DFT results

crystal & space group & functional & lowest optical vibration at Γ [cm⁻¹] & highest vibration at Γ, without the longitudinal shift [cm⁻¹] \\
\hline
Pt8Si & Cmmm & r²SCAN & 48 & 388 \\